Compound, Symmetry, Case, Method, Remark, Result
YSc₄AlN₆, Cm, -, DFT (PBE), -, computed band gap E_g 0.29 eV
Sb₂BiBrI₂, P2₁, -, PET-MAD-S 1.6+D3(BJ) (machine-learned potential), doubtful: it relaxed to a cell whose proportions differ from the given one's by over 8%, atomic volume 35.0 Å³ per atom
CdZnSeTe, P3m1, "substitutional Sb on the Te site (next to 3 Cd and 1 Zn), 25% Sb", DFT (LDA), doubtful, total spin magnetic moment of the cell 0.182 μB; largest local magnetic moment (spin contribution) 0.060 μB
Hf3ZrN4, Pmmm, -, rSCAN, -, density of states within about 0.4 eV of the Fermi energy 0.292 states/eV per atom
In₂GaSe₃, -, atomically thin sheet, DFT (PBEsol), -, lattice parameter along the a axis 3.901 Å; unit-cell parameter b 20.34 Å; mean nearest-neighbor separation 2.541 Å; out-of-plane distance between the outermost atoms 5.350 Å; average nearest-neighbor distance around Ga (CN = 4) 2.507 Å
tungsten mononitride (WN), P3m1, "substitutional C on the N site, under +1.2% of biaxial strain in the (0001) plane, 1 in 18", DFT (PBE), -, substitution energy -0.70 eV
CdMg5O6, R3, -, DFT (LDA), doubtful: it includes the strain energy of another functional's geometry, ΔE_f -2.62 eV/atom
TiNiCuZn, P4mm, "(110) surface, 4.3 Å film", DFT (PBE), -, density of states within about 0.2 eV of the Fermi energy 0.997 states/eV per atom
beta-tin nitride, P6₃/m, "(0001) surface, 3.4 Å film", DFT (LDA), doubtful: it includes the strain energy of another functional's geometry, surface energy σ 1.01 J/m²
In₂Ga₂AlSb₃As₂, Cm, -, DFT (PBE), -, atomic volume 29.8 Å³ per atom
Sr₂CaO₃, P-3m1, "neutral O vacancy (next to 6 Sr), under -2.4% of biaxial strain in the (0001) plane ({111} on the underlying cubic axes), 24-atom cell, from the pure elements", DFT (PBE), -, energy of formation 6.61 eV
Ir₂Ni, -, "(0001)-oriented slab, about 13 Å thick ({111} on the underlying cubic axes), with Pd for the outermost Ir", DFT (r2SCAN), -, magnetic moment 0.43 μB/atom
Au₃AgIn, P3m1, "neutral In-on-Au antisite defect (next to 3 Ag, 6 Au and 2 In), 30-atom cell, from the pure elements", DFT (LDA), -, energy of formation -0.08 eV
InGaAlP₃, Cm, -, SevenNet-0+D3(BJ) (machine-learned potential), -, "G_Hill 29.51 GPa; polycrystalline Young's modulus (Hill) 78.95 GPa; Poisson's ratio (Hill) 0.337; H_V (empirical estimate) 4.457 GPa; aggregate compressional wave velocity V_P 5.578 km s⁻¹; speed of sound (shear waves, polycrystal) 2.763 km s⁻¹"
Ti₆CN₅, C2/m, "(010) surface, 4.5 Å film", optB88-vdW, -, vacuum work function 3.11 eV
lutetium nickel borocarbide (LuNi₂B₂C), I4/mmm, "(100) surface, 3.5 Å film", DFT (PBE), -, vacuum work function 4.52 eV
ordered Sc₀.₈In₀.₂N, I4/mmm, "(110) surface, 6.8 Å film", DFT (r2SCAN), -, mean nearest-neighbor separation 2.214 Å; film thickness (nucleus to nucleus) 4.648 Å; closest atom–atom distance 2.184 Å
SnPbSi₂Ge₄, Pm, -, hybrid DFT (HSE06), "doubtful: the step to a band edge, which was taken from another method's bands, may not hold here", computed band gap E_g 0.00 eV
ordered ZnS₀.₅Se₀.₅, P3m1, "neutral S vacancy (site 2 of 3), 36-atom cell", DFT (PBEsol), -, computed largest energy gap near the Fermi level 1.333 eV; computed E_LUMO − E_HOMO 1.333 eV
ordered HfS₁.₅Se₀.₅, P3m1, "substitutional As on the S site (site 3 of 3), 1 in 12", MACE-MPA-0+D3(BJ) (machine-learned potential), -, substitution energy 2.47 eV
Sr₃As₄, Fdd2, -, DFT (PBEsol), -, computed E_g (direct) 0.758 eV
Ba₂Sr₃CdO₆, Pmm2, -, DFT (PBEsol), -, ΔE_f -2.44 eV/atom
BaNa2S2, P-3m1, "Se substituting for S, 1 in 12", PBE0@PBE, -, computed largest energy gap near the Fermi level 4.565 eV; computed E_LUMO − E_HOMO 4.565 eV
CsCl-type RuSi, Pm-3m, "(110) surface, 12.3 Å film", DFT (PBE), doubtful: it includes the strain energy of another functional's geometry, surface energy σ 1.48 J/m²
TiSi3C4, R3m, "neutral H interstitial, 32-atom cell", DFT (PBEsol), "doubtful: the moment doesn't fit the electron count, so bands are partly filled on this k-mesh", computed largest energy gap near the Fermi level 0.970 eV; computed E_LUMO − E_HOMO 0.000 eV
Nb₃WO₈, C2/m, -, DFT (PBE), -, atomic volume 11.8 Å³ per atom
Sc₂S₂Se, I-4m2, "(100) surface, 7.6 Å film", DFT (LDA), -, surface energy σ 0.59 J/m²
wulfenite (lead molybdate), I4₁/a, "(001) surface, 15.4 Å film", rev-vdW-DF2, doubtful: it includes the strain energy of another functional's geometry, surface energy σ 0.42 J/m²
InAlO₃, Cm, -, MACE-MPA-0 (machine-learned potential), -, bulk modulus 89 GPa
Cd3SeTe2, Cm, "Bi substituting for Se, 1 in 5", DFT (PBE), -, lattice parameter along the a axis 8.005 Å; unit-cell parameter b 13.77 Å; c-axis lattice parameter 4.627 Å; mean distance between the dopant and its 4 nearest neighbours 2.872 Å; lattice volume change on a per-atom basis 1.723 %
Sc5Cl8, C2/m, "sheet, 2 layers", r2SCAN+rVV10, -, computed band gap E_g 0.00 eV
AuZn, P63/mmc, "neutral Zn vacancy, 32-atom cell", DFT (PBEsol), "doubtful: the k-mesh, or the interpolation on it, may be too coarse", density of states within about 0.4 eV of the Fermi energy 0.268 states/eV per atom